Simulation summary

crystal & symmetry & case & functional & electronic DOS in a window of about ±0.2 eV centered on the Fermi energy [states/eV per atom] \\
\hline
CoAg$_{3}$Sn$_{4}$ & P$\bar{3}$m1 & - & BLYP & 0.440 \\
Ga$_{4}$AlN$_{2}$As$_{3}$ & R3m & pressurized to 10 GPa & revTPSS & 0.092 \\